Simulation summary

| Crystal | Space group | Method | Real part of the dielectric function at 633 nm | ε_2 at 633 nm |
|---|---|---|---|---|
| Mg2Pd4Cu3 | C2/m | r²SCAN | -8.1 | 15 |
| RaAgO2 | P4/mmm, #123 | r²SCAN | 0.31 | 1.1 |
| Cu8Ge2As | Immm | r²SCAN | -0.14 | 9.0 |
| ScTi3 | P6_3/mmc, #194 | r²SCAN | 0.18 | 25 |
| SrScZn2Ga2 | P-3m1 | r²SCAN | -0.91 | 23 |
| La6CO3N2 | C2/m, #12 | r²SCAN | 1.4 | 2.4 |
| La3Al3Si2 | Cmcm, #63 | r²SCAN | 1.1 | 17 |
| Ti3Mn2Rh | P4/mmm | r²SCAN | 5.2 | 26 |
| V3Ir4Al8 | Pm-3m | r²SCAN | -1.3 | 12 |
| Ti4W2Ge5 | Ibam, #72 | r²SCAN | 3.2 | 20 |
| YScAl6 | P-6m2, #187 | r²SCAN | 2.1 | 30 |
| Sr2LaFe2O7 | I4/mmm, #139 | r2SCAN+U | 3.4 | 0.65 |
| Y2NiAl6Si4 | R-3m, #166 | r²SCAN | 5.4 | 24 |
| CaLaRh2As2 | Imm2, #44 | r²SCAN | 0.37 | 17 |
| V2RhC | P6_3/mmc, #194 | r²SCAN | -11 | 38 |
| Y6Ir2AuTe3 | C2/m, #12 | r2SCAN+rVV10 | 3.3 | 4.8 |
| YTaAl | P4/nmm, #129 | r²SCAN | -1.3 | 17 |
| TiTa3Fe4 | P4/mmm, #123 | r²SCAN | 5.1 | 25 |
| Sr2FeGa3 | P6_3/mmc, #194 | r²SCAN | -7.0 | 15 |
| Sc3PtN | Pm-3m, #221 | r²SCAN | 7.0 | 8.1 |
| ZrTa2Pd9 | I4/mmm, #139 | r²SCAN | 17 | 23 |
| NbIr2Te6 | C2/m, #12 | r2SCAN+rVV10 | 6.2 | 15 |
| SrMgPdSn2 | I-4m2 | r²SCAN | 2.1 | 14 |
| Mg2PdPt9 | P4/mmm, #123 | r²SCAN | -16 | 23 |